Task: estimate the r²SCAN result for C4Nb2TaTi (P2/m).
Answer: absorption cross section per particle volume (C_abs/V) for a small sphere immersed in water, 400 to 700 nm 17 μm²/μm³ and absorption cross section per particle volume (C_abs/V) for a small sphere immersed in water, 700 to 1350 nm 8.9 μm²/μm³

Q: What does r²SCAN give for Ca2PtSi2 (C2/m)?
A: The absorption cross section per particle volume (C_abs/V) for a small sphere immersed in water, 400 to 700 nm is 22 μm²/μm³ and the absorption cross section per particle volume (C_abs/V) for a small sphere immersed in water, 700 to 1350 nm is 7.3 μm²/μm³.